Compound	System	Method	Remark	Result
amorphous In-Ga oxide (In:Ga = 3:1)	O atom (bonded to 2 In and 1 Ga; 1.89 Å from the defect) at interstitial H (charge +1; as a hydroxyl; nearest metals Ga at 2.5 Å, In at 2.5 Å, Ga at 2.7 Å, In at 2.7 Å and Ga at 3.0 Å)	LAK on r2SCAN geometries	such values missed their lab check; a learned potential made the glass; includes a lasting rearrangement of the glass	¹⁷O quadrupole coupling constant (C_Q) 4.12 MHz
a-InGaO (In:Ga = 1:5)	O atom (bonded to 2 In and 1 Ga; 2.78 Å from the defect) at an O vacancy holding one H (charge +1; as H on metal; the missing O was bonded to 1 In and 2 Ga; nearest metals Ga at 1.9 Å, Ga at 2.1 Å, In at 2.2 Å, Ga at 3.6 Å and Ga at 3.6 Å)	LAK on r2SCAN geometries	such values missed their lab check; a learned potential made the glass	¹⁷O quadrupole coupling constant (C_Q) -5.23 MHz
amorphous In-Ga-Zn-O (In:Ga:Zn = 2:3:1)	O atom (neighbours Ga at 1.87 Å (which has 4 O), Ga at 1.88 Å (4 O), In at 2.09 Å (4 O); 3.1 Å from the defect) at an O vacancy holding one H (charge +1; as H on metal; the missing O was bonded to 2 In and 2 Ga; nearest metals Ga at 1.9 Å, Ga at 2.4 Å, In at 2.4 Å, In at 2.8 Å and In at 3.4 Å)	DFT-r2SCAN	such values missed their lab check; a learned potential made the glass	¹⁷O quadrupole coupling constant (C_Q) 5.86 MHz; EFG asymmetry parameter η 0.25
a-InZnO (In:Zn = 5:1)	O atom (bonded to 2 In and 1 Zn at 1.94 to 2.08 Å), defect-free, melt-quenched sample 3	DFT-r2SCAN	such values missed their lab check; a learned potential made the glass	¹⁷O quadrupole coupling constant (C_Q) 3.99 MHz; EFG asymmetry parameter η 0.19
amorphous In-Ga-Zn oxide (In:Ga:Zn = 5:1:6)	O atom (bonded to 3 In and 1 Zn; 2.47 Å from the defect) at two interstitial H from a split H2 (charge 0; as one H on metal and a hydroxyl; the metals nearest to either H are Zn at 1.7 Å, Zn at 1.8 Å, In at 2.7 Å, Zn at 2.7 Å and Zn at 2.7 Å)	LAK on r2SCAN geometries	such values missed their lab check; a learned potential made the glass	¹⁷O quadrupole coupling constant (C_Q) 3.05 MHz
a-GaZnO (Ga:Zn = 1:1)	O atom (bonded to 2 Ga and 1 Zn; 3.77 Å from the defect) at interstitial H (charge -1; as a hydroxyl; nearest metals Ga at 2.5 Å, Zn at 2.6 Å, Zn at 2.7 Å, Ga at 2.7 Å and Ga at 3.6 Å)	LAK on r2SCAN geometries	such values missed their lab check; a learned potential made the glass; metals trap two of the electrons; includes a lasting rearrangement of the glass	¹⁷O quadrupole coupling constant (C_Q) 5.31 MHz
a-InGaO (In:Ga = 1:2)	O atom (bonded to 1 In and 2 Ga; 2.96 Å from the defect) at an O vacancy (charge +2; the missing O was bonded to 1 In and 2 Ga; nearest metals Ga at 2.0 Å, Ga at 2.1 Å, In at 2.2 Å, Ga at 3.3 Å and Ga at 3.5 Å)	DFT-r2SCAN	such values missed their lab check; a learned potential made the glass	¹⁷O quadrupole coupling constant (C_Q) 5.33 MHz; EFG asymmetry parameter η 0.27
amorphous Ga-Zn oxide (Ga:Zn = 2:1)	O atom (bonded to 2 Ga and 1 Zn at 1.79 to 1.94 Å), defect-free, quenched sample 8	HSE06 on r2SCAN geometries	such values missed their lab check; a learned potential made the glass	¹⁷O quadrupole coupling constant (C_Q) 5.29 MHz
amorphous In-Ga-Zn-O (In:Ga:Zn = 3:2:1)	O atom (bonded to 1 In, 2 Ga and 1 Zn; 2.28 Å from the defect) at an O vacancy holding one H (charge +1; as H on metal; the missing O was bonded to 1 In, 2 Ga and 1 Zn; nearest metals Ga at 1.8 Å, In at 2.0 Å, Ga at 2.6 Å, Zn at 3.1 Å and Ga at 3.2 Å)	DFT-r2SCAN	such values missed their lab check; a learned potential made the glass	¹⁷O quadrupole coupling constant (C_Q) 2.09 MHz; EFG asymmetry parameter η 0.65
a-InZnO (In:Zn = 2:1)	O atom (bonded to 3 In; 3.57 Å from the defect) at an O vacancy holding two H (charge +2; as one H on metal and a hydroxyl; the missing O was bonded to 3 In and 1 Zn; nearest metals In at 2.1 Å, In at 2.1 Å, In at 2.6 Å, Zn at 2.9 Å and In at 3.2 Å)	HSE06 on r2SCAN geometries	such values missed their lab check; a learned potential made the glass	¹⁷O quadrupole coupling constant (C_Q) 4.48 MHz
amorphous In-Ga-Zn-O (In:Ga:Zn = 1:4:1)	O atom (bonded to 3 Ga; 3.02 Å from the defect) at interstitial H (charge -1; as a hydroxyl; nearest metals Ga at 2.3 Å, Zn at 2.6 Å, Ga at 2.6 Å, In at 2.8 Å and Zn at 2.9 Å)	LAK on r2SCAN geometries	such values missed their lab check; a learned potential made the glass; metals trap two of the electrons, and in HSE06 such forms are almost never as stable as charge +1; includes a lasting rearrangement of the glass	¹⁷O quadrupole coupling constant (C_Q) 5.35 MHz
amorphous In-Ga-Zn-O (In:Ga:Zn = 1:3:6)	O atom (bonded to 1 In, 1 Ga and 2 Zn; 3.54 Å from the defect) at an O vacancy holding one H (charge -1; as H on metal; the missing O was bonded to 1 In, 1 Ga and 2 Zn; nearest metals Zn at 1.5 Å, Ga at 1.7 Å, Zn at 2.0 Å, In at 2.6 Å and Ga at 3.5 Å)	LAK on r2SCAN geometries	such values missed their lab check; a learned potential made the glass; metals trap two of the electrons, and in HSE06 such forms are almost never as stable as charge +1	¹⁷O quadrupole coupling constant (C_Q) 2.79 MHz
amorphous form of Ga2O3	O atom (bonded to 3 Ga at 1.88 to 1.90 Å), defect-free, melt-quenched sample 6	DFT-r2SCAN	such values missed their lab check; a learned potential made the glass	¹⁷O quadrupole coupling constant (C_Q) 4.60 MHz; EFG asymmetry parameter η 0.22
amorphous In-Ga-Zn-O (In:Ga:Zn = 1:3:2)	O atom (bonded to 2 Ga and 1 Zn; 3.24 Å from the defect) at interstitial H (charge -1; as H on metal; nearest metals Zn at 1.7 Å, Zn at 1.7 Å, Ga at 2.6 Å, Ga at 3.0 Å and Zn at 3.6 Å)	LAK on r2SCAN geometries	such values missed their lab check; a learned potential made the glass; usually not the lowest form at this charge	¹⁷O quadrupole coupling constant (C_Q) 5.81 MHz